Calculated properties

Formula	Symmetry	System	Method	Remark	Result
BaSI	C2/m	(010) surface plane, 12.7 Å thick layer	HSEsol+SOC	-	ionization potential 5.2 eV
Ga4Al3P2As5	Cm	neutral As-on-Ga antisite defect (site 4 of 4), 42-site supercell, all Δμ = 0 relative to the elemental phases	vdW-DF2	doubtful: it includes the strain energy of another functional's geometry	E_form 2.2 eV
GdRu2B2	Fddd	(010) surface plane, 8.9 Å thick layer	r²SCAN	-	vacuum work function 4.1 eV
HfFePtAl	F-43m	(110) surface plane, 10.9 Å thick layer	mBEEF	doubtful: it includes the strain energy of another functional's geometry	E_surf 1.9 J/m²
In3Se2	Fdd2	(100) surface plane, 6.1 Å thick layer	HSEsol	doubtful	vacuum work function 4.8 eV
ZrCrB	P4/nmm	neutral Cr vacancy, 24-atom cell, from the pure elements	PET-OMat-S (machine-learned potential)	-	E_form 2.0 eV
Hg3Se2Te	Cc	(010) surface, 20.0 Å film	mBEEF	doubtful: it includes the strain energy of another functional's geometry	E_surf 0.1 J/m²
CaZn3Ga	I4mm	(100) surface, 4.2 Å film	GGA-PBEsol	-	vacuum work function 3.7 eV
ordered HfS0.75SeTe0.25	Pm	-	r2SCANh	-	theoretical largest spacing between adjacent energy levels near the Fermi level 0.642 eV; theoretical E_gap (HOMO-LUMO) 0.642 eV
Ta3MoC2	P3m1	Si substituting for C (next to 3 Mo and 3 Ta), 1 in 8	GGA-PBEsol	-	electronic density of states near the Fermi level (within about 0.4 eV) 0.386 states/eV per atom
YNiCu	Pmma	neutral Ni vacancy, 24-site supercell, all Δμ = 0 relative to the elemental phases	SevenNet-0 (machine-learned potential)	doubtful: it relaxed to a cell whose proportions differ from the given one's by over 8%	E_form 0.9 eV
Pt2NiZn	I4/mmm	(100) surface plane, 5.8 Å thick layer	MACE-MPA-0 (machine-learned potential)	-	E_surf 1.7 J/m²